Calculated properties

Sn2Sb2Te3S2 (Cm), (100) in-plane biaxial strain of -4.5%; DFT-PBEsol; cell volume per atom: 27 Å³ per atom